DFT results

When ScCmO₄ in P4/mmm, no. 123 is calculated with r2SCAN, the states at the Fermi level per eV per atom of its element (Sc 3d) is 0.045, the states at the Fermi level per eV per atom of its element (Cm 6d) is 0.022, the states at the Fermi level per eV per atom of its element (Cm 5f) is 0.50 and the states at the Fermi level per eV per atom of its element (O 2p) is 0.31. When Ir1 Mg6 Rh1 Sr2 in Fm-3m, no. 225 is calculated with r2SCAN, the states at the Fermi level is 0.46 per eV per atom.